DFT results

Within r2SCAN meta-GGA, Al2La2Sn3 in C2/m is found to have a volume of 28 Å³ per atom.

Within r2SCAN+rVV10, CaNi5 in P6/mmm is found to have a volume of 13 Å³ per atom.

TiNb3C4 in R-3m was studied in r2SCAN meta-GGA, where its volume equals 11 Å³ per atom.

As2Ge3O9 in P63/m was studied in HSE06+D3, where its volume equals 15 Å³ per atom.

Within r2SCAN meta-GGA, CaAg3Ga2 in Cmmm is found to have a volume of 19 Å³ per atom.

BiMoO4 in Cmcm was studied in r2SCAN meta-GGA, where its volume equals 14 Å³ per atom.

Within r2SCAN meta-GGA, AlFe3Nb2 in P63/mmc is found to have a volume of 14 Å³ per atom.

BaGe2O5 in Pbam was studied in HSE06 hybrid DFT, where its volume equals 13 Å³ per atom.